Calculated properties

La3AuS6 (space group P-1) / r²SCAN+rVV10 / n-type DOS effective mass 2.2 m_0 / effective conduction band density of states (300 K) 8.3e+19 cm^-3 / energy separation to the next conduction band 1.80 eV / hole effective mass 1.1 m_0 / DOS effective mass m*_DOS (holes) 4.6 m_0 / valence band effective density of states Nv at 300 K 2.4e+20 cm^-3